Calculated properties

compound & symmetry & case & method & remark & result & measured \\
\hline
Ta$_{3}$CrSe$_{8}$ & - & 2D form & PBE & doubtful & largest atomic spin magnetic moment 1.862 Bohr magnetons & - \\
ScBN2 & Cm & +1% biaxial strain in the (001) plane & PBE & - & volume 9.9 Å³/atom & - \\
HfZrN2 & P4/mmm & - & r2SCAN & - & elastic constant C$_{13}$ 117.4 GPa; elastic constant C$_{33}$ 591.5 GPa; elastic constant C$_{44}$ 128.1 GPa; Poisson's ratio (Voigt–Reuss–Hill average) 0.253; longitudinal sound velocity v$_{l}$ (polycrystalline) 6.867 km s⁻¹; aggregate shear-wave velocity V$_{S}$ 3.946 km s⁻¹ & - \\
SnBiGaSe$_{4}$ & - & 2D form & LDA & doubtful & electron affinity χ 5.22 eV & - \\
zinc-blende InSb & F-43m & +0.8% uniaxial strain along [111] & PBEsol & - & cell parameter a 6.532 Å; mass per unit volume 5.639 g/cm³; mean nearest-neighbor separation 2.826 Å; shortest In–neighbor distance in the first coordination shell 2.826 Å; first-shell In bond distance (max.) 2.834 Å; average Poisson strain -0.194 % & unstrained InSb (F-43m): density = 5.77 g/cm³ (300 K); unstrained InSb (zincblende, F-43m): a = 6.478 Å \\
trigonal RuCoPdSi$_{6}$ & P3m1 & - & PET-OMat-S (machine-learned potential) & - & elastic constant C$_{44}$ 56.18 GPa; Poisson's ratio (Voigt–Reuss–Hill average) 0.373; longitudinal sound velocity v$_{l}$ (polycrystalline) 6.067 km s⁻¹; aggregate shear-wave velocity V$_{S}$ 2.730 km s⁻¹; θ$_{D}$ from the mean sound velocity 374.1 K & - \\
trigonal In$_{5}$GaN$_{6}$ & P3m1 & - & PBEsol & - & formation energy from the elements -0.21 eV atom⁻¹ & - \\
hexagonal Pt$_{6}$TiSi$_{2}$ & P$\bar{6}$2m & - & PET-OMAD-S (machine-learned potential) & - & formation energy from the elements -0.64 eV atom⁻¹ & - \\
cubic ordered Ta$_{0.5}$Nb$_{0.5}$Co$_{3}$ & Fm$\bar{3}$m & - & MACE-MPA-0 (machine-learned potential) & - & longitudinal sound velocity v$_{l}$ (polycrystalline) 6.028 km s⁻¹; aggregate shear-wave velocity V$_{S}$ 3.247 km s⁻¹; θ$_{D}$ from the mean sound velocity 469.1 K & - \\
TiO2 & P3121 & +0.5% uniaxial strain along [0001] & WC & doubtful: the cells may differ in a second way, such as a distortion that only some of them made, so their differences needn't come from the stated change & electron band mass 1.48 m₀ & unstrained TiO2 (anatase, I41/amd): electron mass = 1 m_e (single crystal) \\
famatinite Cu$_{3}$SbS$_{4}$ & - & (001)-plane biaxial strain: +1.5% & PBEsol & - & calculated band-gap energy 0.00 eV & unstrained Cu3SbS4 (famatinite, I-42m): band gap = 0.74 eV (298 K) \\
AuFeSe2 & Amm2 & - & RPBE & - & calculated band-gap energy 0.00 eV & - \\